Crystal & Case & Functional & Remark & Result \\
\hline
α-quartz SiO2 & phosphorus-vacancy pair (PSi–VSi), charge -3, atom: Si with 5 O at 1.63 to 1.83 Å, 1.8 Å from the defect & r2SCAN ΔSCF & such values missed their lab check; an unsure alignment; the frozen core may make Si's shifts 10 to 20% too large & core-level Si 2p binding-energy shift (relative to the perfect crystal) -2.18 eV; initial-state part of the Si 2p shift (relative to the perfect crystal) -1.97 eV \\
3R-MoS2 & sodium at an interstitial site (Na_i), using elemental reference phases for the atomic chemical potentials & r2SCAN+rVV10 with HSE06 band edges & a lower state may be missing; not checked against measurements & formation energy with Fermi level in mid gap -0.50 eV; most stable charge with Fermi level in mid gap 1 e \\
amorphous InGaZnO4 (cooled at 270 K/ps) & O atom (bonded to 1 In, 1 Ga and 2 Zn at 1.84 to 2.46 Å), defect-free, quenched sample 2 & r²SCAN & such values missed their lab check; a learned potential made the glass & quadrupole coupling C_Q of ¹⁷O 2.94 MHz; field-gradient asymmetry η 0.46 \\
pristine copper (111) substrate & Si atom (in SiH3; bonded to 3 H, and to 3 Cu of the surface) of the adsorbed product of the step SiH4 → SiH3* + H*, areal coverage of 1.14 per square nanometer & PBEsol ΔSCF on r2SCAN+rVV10 geometries & its lab check passed, but had no case like this; the product may have lower forms & core-level Si 2p3/2 binding energy (from the Fermi level, calibrated to one measured line) 99.65 eV \\
bare monoclinic ZrO2(-111) & Cl atom (bonded to 2 Zr of the surface) of reacted AlCl3 (split into AlCl2 (on O and Zr) and Cl (on Zr)), coverage 0.75 per nm² & HSE06 ΔSCF on r2SCAN+rVV10 geometries & not checked against measurements; other products may be lower & core-level Cl 2p3/2 binding-energy shift (relative to Cl bonded to Al in gaseous AlCl3) -3.14 eV \\
surface step Ta(CH3)3Cl2* + AlH3* → Ta(CH3)3Cl* + AlH3Cl* on the aluminum-terminated (110) face of Al3Ta & - & r2SCAN+rVV10//rev-vdW-DF2 & this method puts whole depositions too far uphill; an adsorbed state has a lower form, perhaps behind a barrier & reaction energy (each species adsorbed separately) -1.82 eV \\
adsorbed SiH3 on Ru(0001) with preadsorbed O at 7.9 atoms/nm² & 1.02 nm² of surface per periodic cell & optB88-vdW//rev-vdW-DF2 & the same calculation in rev-vdW-DF2 missed its lab check on clean surfaces & formation energy (against SiH4(g) and H2(g)) -1.47 eV; change in adsorption energy from the clean surface (positive if weaker) 0.91 eV \\
protonolysis reaction ScBr3(g) + HCOOH(g) → Sc(HCOO)Br2(g) + HBr(g) & - & transition-state theory with Eckart tunneling on ωB97M-V//ωB97X-D3(BJ) & this method missed its lab check on rates; in ωB97M-V at 300 °C it's limited by collisions, so only an upper bound; overstated, as the saddle lies below the reactants & log10 of the rate constant in cm³ molecule⁻¹ s⁻¹ (100 °C, high-pressure limit) -9.5; log10 of the rate constant in cm³ molecule⁻¹ s⁻¹ (200 °C, high-pressure limit) -9.4; log10 of the rate constant in cm³ molecule⁻¹ s⁻¹ (300 °C, high-pressure limit) -9.5; log10 of the rate constant in cm³ molecule⁻¹ s⁻¹ (400 °C, high-pressure limit) -9.7 \\
reaction Co(CH3CH(CH3)NCHCHNC(CH3)CH3)(iPr-dad)* → Co(iPr-dad)* + CH3CH(CH3)NCHCHNC(CH3)CH3* on Al/Co-terminated CoAl(110) & iPr-dad: 1,4-diisopropyl-1,4-diazabutadiene & optB88-vdW//rev-vdW-DF2 & this method puts whole depositions too far uphill; the program warned about an electronic state & reaction energy (each species adsorbed separately) -0.24 eV \\
H-saturated Si(100)-2×1 (two H per dimer, one on each Si) & band of the scissor of CH2 bonded to two C (mixed with the antisymmetric deformation of CH3 bonded to O; one mode per cell) at the reacting site after the step Si-H* + Si(nPr)(OMe)3 → Si-Si(nPr)(OMe)2* + MeOH, cell covering 1.2 square nanometres & rev-vdW-DF2 & the product may have lower forms & harmonic wavenumber 1421 cm-1 \\
HF2⁻-induced splitting of B(OH)2-NHSiH3 (SiBN model cluster) at its B–N bond under aqueous conditions & with 3 extra explicit water molecules and 1 M etchant, via an associative route other than the lowest route identified & LC-ωPBE-D3(BJ)/SMD//B3LYP-D4 & this method missed its lab check & Gibbs energy barrier at 25 °C (largest rise from the reactants or any minimum reached first) 87.3 kJ/mol \\
a-Al2O3 with a surface OH coverage of 7.2 per nm² & reaction O-H* + Ru(EtCp)2 → O-Ru(EtCp)* + EtCpH (Ru(EtCp)2 = bis(ethylcyclopentadienyl)ruthenium) at a full inhibitor layer of ethanol (bound by EtOH + OH* → C2H5O* + H2O; 5.4 per nm²), lateral cell area 1.11 nm², under 10 Pa of gas & transition-state theory on r2SCAN+rVV10 & not checked against measurements; a higher saddle may lie on the way; from a constrained structure, not a true saddle; one patch of a glass that a learned potential made; the slab has a lower form; with estimated vibrations & Arrhenius activation energy of the reaction from the adsorbed state (250 °C) 4.40 eV; log10 of the prefactor of the reaction from the adsorbed state in s⁻¹ (250 °C) 11.9; log10 of the rate constant of the reaction from the adsorbed state in s⁻¹ (250 °C) -30.5; log10 of the reaction probability per collision (250 °C) -42.5 \\